First-principles data

With HSE06-D3(BJ)//r2SCAN+rVV10, we obtain for the reaction O-H* + MoCl5 → O-MoCl4* + HCl at a full inhibitor layer of 3-hexyne (bound by hexyne + H* → C6H11*; 2.7 per nm²) on amorphous TiO2 with 4.1 OH per nm² (1.46 nm² cell) (remark: not checked against measurements; one patch of a glass that a learned potential made) a reaction energy (from the separated reactants to the separated products) of -1.05 eV.
Calculations on one CH4 molecule in a-SiCN:H with 21 at.% H (modeled as Si46N32C26H28) (bottleneck site of one cell, centred 1.33 Å from the nearest atom of the original gas-free glass, encircled by 7 Si, 5 C and 2 N ring atoms, nearest contact hydrogen to hydrogen at 1.50 Å) with transition-state theory on r2SCAN+rVV10 (remark: not checked against measurements; the glass is a bond-switching model; bonds of the glass change; for the intact gas, which may also react with the glass; uncertain by an order of magnitude or more; a real film may be far more permeable) yield a log10 of the permeability in mol/(m s Pa) (that cell's, dilute gas, 25 °C) of -102.7, a log10 of the permeability in mol/(m s Pa) (that cell's, dilute gas, 200 °C) of -70.5 and a log10 of the permeability in mol/(m s Pa) (that cell's, dilute gas, 400 °C) of -54.2.
With a collision-limit estimate on ωB97M(2)//PBE0-D3(BJ), we obtain for the gas-phase reaction CHBr3 → CBr3 + H (remark: not checked against measurements) a log10 of an upper bound on the high-pressure rate constant in s⁻¹ (200 °C) of -26.4, a log10 of an upper bound on the high-pressure rate constant in s⁻¹ (300 °C) of -18.8 and a log10 of an upper bound on the high-pressure rate constant in s⁻¹ (400 °C) of -13.5.
With HSE06 (partly with r2SCAN force constants) + T-matrix and Boltzmann transport, we obtain for a substitutional B atom in Ge (q = -1, defect density 1×10²⁰ cm⁻³, without phonon-carrier scattering) (remark: the same calculation in r2SCAN missed its lab check on dopants that give free carriers; from a small supercell, whose images affect the defect strongly) a reduction of the lattice thermal conductivity at 300 K of 21 % and an added thermal resistivity at 300 K of 4.1 m K/kW.
With HISS, we obtain for an O vacancy with added F near the interface of amorphous HfO2 on amorphous In2O3 (0.0 Å into the amorphous HfO2 from interface 1) (remark: one site in one model; a lower structure may be missing; not checked against measurements) a passivation reaction energy (negative if exothermic) exchanging atoms with F2 molecules (Fermi level at mid-gap of amorphous In2O3) of -3.47 eV and a passivation reaction energy (negative if exothermic) from HF, releasing 1/2 H2 (Fermi level at mid-gap of amorphous In2O3) of -0.42 eV.
With r2SCAN with HSE06 band edges, we obtain for Ir on the Ga site in GaN (best-case growth conditions for incorporation, μ_Ir = -0.98 eV and μ_Ga = -0.27 eV with the elemental standard states as zero) (remark: an unsure finite-size correction; not checked against measurements) a formation energy with Fermi level at valence band top (charge +3) of 3.33 eV.
Calculations on Al3Ir (P63/mmc, no. 194) with rev-vdW-DF2 yield a highest phonon frequency, without LO-TO splitting of 445 cm-1, a zero-point energy of 0.043 eV/atom and a vibrational entropy at 298 K per mole of formula units of 111.0 J/(mol K).
Calculations on the band of the C-H stretch of CH2 bonded to C and N (the higher in wavenumber of 2 such; 2 modes per cell) at the reacting site after the step Si-H* + Hf(NEtMe)4 → Si-Hf(NEtMe)3* + HNEtMe on H-saturated Si(100)-2×1 (two H per dimer, one on each Si) (lateral cell size 1.2 nm²) with r2SCAN+rVV10 (remark: the product may have lower forms) yield a mean length of the stretching bonds of 1.095 Å and a Cartesian force constant between the bond's two atoms (along the bond) of 28.9 eV/Å².
Calculations on an ordered monolayer of the alcohol C4H10O (R-OH → RO* + ½ H2, R = butyl) on bare (0001)-oriented ruthenium surface (coverage 3.97 molecules nm⁻², 1 per surface cell) with r2SCAN+rVV10 on rev-vdW-DF2 geometries (remark: this kind of calculation missed its lab check; such changes were mostly too negative) yield a change in work function on coating of -1.92 eV.
Calculations on gaseous SnEt2Cl⁺ (cation of: chlorodiethyltin) with ωB97M-V//ωB97X-D3(BJ) yield a ground-state spin multiplicity of 1.
Calculations on gaseous SnF2(NH2)⁺ (cation of: amidodifluorotin) with ωB97M-V//ωB97X-D3(BJ) (remark: a structure keeps a stray imaginary mode) yield a ground-state spin multiplicity of 1.
Calculations on an O atom (bonded to 2 In and 2 Ga; 3.40 Å from the defect) at an O vacancy (charge 0; the missing O was bonded to 3 In and 1 Ga; nearest metals In at 1.7 Å, In at 2.0 Å, Ga at 2.2 Å, In at 2.7 Å and Ga at 3.3 Å) in amorphous In-Ga oxide (In:Ga = 2:1) with HSE06 on r2SCAN geometries (remark: such values missed their lab check; a learned potential made the glass; includes a lasting rearrangement of the glass) yield a quadrupole coupling C_Q of ¹⁷O of -2.27 MHz.
With r2SCAN ΔSCF on r2SCAN+rVV10 geometries, we obtain for a surface Mo atom (bonded to H and 10 Mo; level with the adsorbate-free surface's top heavy atom; one of 4 alike) beside the adsorbed product of the step H2 → H* + H* (H2 dissociates at a bond to H) on bare Mo(110) (coverage 0.89 per nm²) (remark: the product may have lower forms) a core-level Mo 3d5/2 binding energy (from the Fermi level, calibrated to one measured line) of 227.75 eV, a core-level Mo 3d5/2 binding-energy shift (relative to the substrate's own line) of -0.14 eV, an initial-state part of the Mo 3d5/2 shift (relative to the substrate's own line) of 0.00 eV and a final-state (screening) part of the Mo 3d5/2 shift (relative to the substrate's own line) of -0.14 eV.
With HSE06 on r2SCAN+rVV10 geometries, we obtain for oxygen-deficient antipolar Pbca ZrO2 with cation fractions of 12.5% Y and 6.25% Si compensated by vacancies at 3.12% of the oxygen positions (no applied stress, one SQS realization with cell contents Zr26Y4Si2O62) (remark: not checked against measurements) a calculated band gap (counting any defect levels) of 5.28 eV.
Calculations on the ligand transfer Cl* + Zn(C2H5)2 → C2H5* + ZnCl(C2H5), which hands C2H5 to a top Hf atom (originally bonded to 4 O and 3 Cl) on chlorinated monoclinic HfO2(-111), with 9.2 Cl per nm² (1.31 nm² cell) with r2SCAN+rVV10 (remark: includes the strain of a crowded layer; the saddle covers only part of the step) yield a C-Hf distance at the transition state (a bond that the reaction forms) of 2.45 Å, a Zn-Cl distance at the transition state (a bond that the reaction forms) of 3.39 Å, a Zn-C distance at the transition state (a bond that the reaction breaks) of 2.54 Å and a lower bound on the transition state's imaginary frequency of 41 cm-1.
With HSE06 on r2SCAN+rVV10 geometries, we obtain for a t-ZrO2 (110) slab in vacuum (P42/nmc, 6 cation layers) (hkl in the 3.6 × 3.6 × 5.2 Å cell setting, 2 HF/26 Å² adsorbed on each face) (remark: not checked against measurements; sensitive to the arrangement of H; the k-mesh can miss a band edge) an ionisation energy (mean of both faces) of 8.31 eV, an electron affinity (mean of both faces) of 2.43 eV and a calculated band gap (counting any surface states) of 5.88 eV.
With PBEsol + Landauer transport, we obtain for the (011) twin boundary of C54-structured TiSi2 (a shortest, c longest) (remark: the same calculation in r2SCAN missed its lab check on pure metals' clean boundaries) a specific resistance of 0.779 fΩ m², a mean electron reflection probability of 32.3 % and a Landauer conductance per area of 0.4142 ×10¹⁵ S/m².
With ωB97M-V/SMD//B3LYP-D4, we obtain for transition state 1 of the Ge(SiH3)(OH)2-SiH3 + HF2⁻ reaction in water (Ge–Si scission, cluster model of SiGe) (no further explicit waters, etchant at 1 mol/L, associative path; at this point: Ge-F forms) a Ge-Si Wiberg bond order (bond to the leaving group) of 0.93, an intrinsic atomic orbital charge on the central Ge of 0.86 e, an intrinsic atomic orbital charge on the leaving Si of 0.41 e and a Ge-F Wiberg bond order (forming bond) of 0.08.
Calculations on a Si dangling bond (backed by three Si) near the interface of SiO2 on Si0.75Ge0.25(001) strained to Si (0.8 Å into the Si0.75Ge0.25 from interface 2, total charge +1, reaction: Si-H → bare Si + H in a nearby bond) with r2SCAN meta-GGA (remark: one path at one site in one model; the products have a lower arrangement; the same calculation in HSE06 missed its lab check) yield a reverse barrier of 0.59 eV.
With r2SCAN meta-GGA, we obtain for Te on Rh's site at the intrinsic stacking fault on (111) in Rh (Fm-3m, no. 225) (remark: not checked against measurements) a segregation energy (on the site nearest the fault plane, negative if bound) of -0.096 eV.
With r2SCAN+rVV10, we obtain for the reaction [C2H3O2]* + Ru(cymene)(chd) → [C2H3O2]Ru(cymene)* + chd (Ru(cymene)(chd) = (1,3-cyclohexadiene)(p-cymene)ruthenium) at a full inhibitor layer of acetic acid (bound by AcOH + OH* → C2H3O2* + H2O; 3.4 per nm²) on amorphous SiO2 surface with an OH density of 4.1 nm⁻² (lateral cell area: 1.45 nm²) (remark: not checked against measurements; from a constrained structure, not a true saddle; one patch of a glass that a learned potential made; the products lie above the transition state; the slab has a lower form) a transition-state energy (relative to the separated reactants) of 2.24 eV.
Calculations on a neutral Cs atom interacting with a neutral Pb atom in vacuum (lowest electronic state found, positive when Pb carries the partial positive charge) with scalar-relativistic r2SCAN yield a dipole moment (0.4 Å apart) of -3.17 D, a dipole moment (0.45 Å apart) of -3.72 D, a dipole moment (0.5 Å apart) of -3.07 D, a dipole moment (0.6 Å apart) of -1.65 D, a dipole moment (0.7 Å apart) of -0.05 D and a dipole moment (0.8 Å apart) of 1.26 D.
Calculations on a missing C atom next to a missing Si atom in 4H-SiC (4H polytype, charge 0, spin 1, on the hexagonal site of Si and the quasi-cubic site of C, about Cs symmetry, nucleus: C with 4 Si at 1.88 to 1.90 Å, 2.98 Å from the atom with the most spin) with DD-PBE0 on HSE06 geometries (remark: the ground state is unsure) yield an isotropic ¹³C hyperfine coupling a of 7.64 MHz, an axial ¹³C hyperfine coupling b (A∥ = a + 2b) of 1.60 MHz and a net spin on the atom (in its Voronoi cell) of 0.030 electrons.
With DFT (PBEsol), we obtain for a substitutional Ga atom next to a vacancy in Cu (in the energetically most favorable arrangement on its migration route) (remark: a rival form or path lies close; this method missed its lab check) a relaxation volume of -1.4 Å³.
Calculations on Ga5Pd (I4/mcm, no. 140) (DFT-r2SCAN optimised crystal structure) with DFT (PBEsol) yield a product ρλ of resistivity and mean free path (constant mean free path, along a) of 26.0 ×10⁻¹⁶ Ω m², a product ρλ of resistivity and mean free path (constant mean free path, along c) of 10.4 ×10⁻¹⁶ Ω m² and a product ρλ of resistivity and mean free path (constant mean free path, from the conductivity's mean over directions) of 17.3 ×10⁻¹⁶ Ω m².
With LAK on r2SCAN geometries, we obtain for an O atom (bonded to 2 Ga and 1 Zn; 3.17 Å from the defect) at interstitial H (charge +1; as a hydroxyl; nearest metals Zn at 2.4 Å, Ga at 2.4 Å, In at 2.7 Å, Zn at 3.1 Å and In at 3.1 Å) in amorphous In-Ga-Zn oxide (In:Ga:Zn = 1:3:2) (remark: such values missed their lab check; a learned potential made the glass) a quadrupole coupling C_Q of ¹⁷O of 4.78 MHz.
With optB88-vdW//rev-vdW-DF2, we obtain for the reaction Mo(CH3NCH2)* → Mo* + CH3NCH2* on Si-terminated Mo3Si(110) (remark: the same calculation in rev-vdW-DF2 missed its lab check) an activation barrier from the adsorbed reactant of 1.05 eV.
Calculations on an O atom (neighbours Ga at 1.88 Å (which has 4 O), Zn at 2.03 Å (4 O), In at 2.24 Å (5 O), In at 2.30 Å (5 O); 3.74 Å from the defect) at an O vacancy holding two H (charge +1; as H2; the missing O was bonded to 2 In and 1 Ga; nearest metals In at 2.1 Å, Ga at 2.3 Å, In at 3.0 Å, Ga at 3.7 Å and Ga at 3.8 Å) in amorphous InGaZnO4 with HSE06 on r2SCAN geometries (remark: a learned potential made the glass; it may ionize in a larger cell; this form is never the stable one in HSE06) yield a net s spin on the atom (in its PAW sphere) of 0.008 electrons and a net p spin on the atom (in its PAW sphere) of 0.030 electrons.
Calculations on the gas-phase dissociative electron attachment e⁻ + Sn(OtBu) → Sn + OtBu⁻ with r2SCAN-D4//ωB97X-D3(BJ) (remark: not checked against measurements; an atom's spin-orbit lowering may be too small) yield a thermochemical threshold energy at 0 K of 1.46 eV.
Calculations on the reaction 2 Al3Ti(s) + AlH(CH3)2(g) → 2 TiC(s) + 7 Al(s) + 7/2 H2(g) with r2SCAN+rVV10//rev-vdW-DF2 (remark: this method missed its lab check, putting depositions too far uphill) yield an electronic reaction energy of -0.20 eV, a reaction free energy with each gas at 1 bar (200 °C) of -1.85 eV, a reaction free energy with each gas at 1 bar (300 °C) of -2.08 eV and a reaction free energy with each gas at 1 bar (400 °C) of -2.32 eV.
With r2SCAN meta-GGA, we obtain for Mo on the Si site at the (110) twin boundary in MnP-type NiSi (number of solute atoms per unit GB area = 1.47 nm⁻²) (remark: not checked against measurements) a segregation energy from the same sort of site in bulk NiSi (negative if bound) (most stable site) of -1.30 eV.
With DFT (PBEsol), we obtain for the 8-formula-unit BaTiO3 perovskite supercell with 7 Hf substituted for Ti (single quasirandom supercell, lattice fixed at its zero-stress parameters, P4/m phase, a ≤ b ≤ c in pseudocubic notation, single-domain state at 0 K) (remark: not checked against measurements; its symmetry isn't settled) a permittivity between fields of ±1 MV/cm (along c) of 86.5, a polarization induced by 1 MV/cm (along c) of 7.57 μC/cm² and an energy density stored at 1 MV/cm (along c) of 2.92 J/cm³.